{"formula": "clean (111) surface of copper in comparison with amorphous SiO₂ bearing 4.1 OH per square nanometer", "case": "initial uptake of methoxo(methyl)bis(methylcyclopentadienyl)hafnium after the inhibitor butylphosphonic acid (100 Pa; a layer with a one-molecule gap in each cell wherever it stays), precursor pressure at the surface 10 Pa", "xc": "transition-state theory on optB88-vdW//r2SCAN+rVV10 (no better than guessing on published processes)", "remark": "r2SCAN+rVV10 missed its lab check on sticking probabilities; first steps on ideal surfaces, not a film's selectivity; one patch of a glass that a learned potential made; the reference surface relaxed to a lower form; the slab has a lower form; this approach missed its lab check on selectivity; uptake on Cu(111) may be too low; uptake on SiO2 is rough", "orders of magnitude by which uptake on Cu(111) is faster than on SiO₂ at 150 °C": -24.2, "orders of magnitude by which uptake on Cu(111) is faster than on SiO₂ at 250 °C": -19.5, "orders of magnitude by which uptake on Cu(111) is faster than on SiO₂ at 350 °C": -16.3}